Formula  Symmetry  System  Functional  Theoretical smallest direct gap [eV]
tetragonal PbAl$_2$ZrO$_6$  I-42m, tetragonal  at 20 gigapascals  HSE06@PBE  3.851
wurtzite SiGe  P63mc  -  PBE0@PBE  1.663
tetragonal ordered Hf$_{0.5}$Ti$_{0.5}$SiO$_4$  I-4m2, tetragonal  -  r2SCAN0  5.239
orthorhombic ordered PbHf$_{0.5}$Ti$_{0.5}$S$_3$  Amm2, orthorhombic  -  GW (G0W0 from PBE)  1.855
Mg2Br3I  P-6m2  -  DFT-LDA  1.503
tetragonal Pb$_2$AlNbO$_6$  P4/mmm, tetragonal  -  PBE0@PBE  2.991
orthorhombic ordered BaZr$_{0.5}$Ti$_{0.5}$O$_3$  Pmm2, orthorhombic  at 9 gigapascals  GGA-PBEsol  2.534
trigonal InGa$_2$P$_3$  P3m1, trigonal  -  PBE0  2.202